Computed values

formula	space group	system	method	computed widest gap near the Fermi level [eV]	computed gap between filled and empty levels [eV]
MgC2	#136	hafnium-on-magnesium substitution (HfMg), 1 in every 16 substituted	DFT-HSE06	2.682	0.798